| crystal | space group | theory | remark | enthalpy of formation [eV per atom] |
|---|---|---|---|---|
| rhombohedral GaInS2 | R-3m | HSE06 | doubtful: it includes the strain energy of another functional's geometry | -0.44 |
| rhombohedral Sc2CoAlO6 | R3 | PBEsol | - | -2.82 |
| orthorhombic Cu3MnO4 | Cmmm | optB86b-vdW | doubtful: it includes the strain energy of another functional's geometry | -0.92 |
| cubic Sr2HgSn | Pm-3m | LAK | doubtful: it includes the strain energy of another functional's geometry | -0.50 |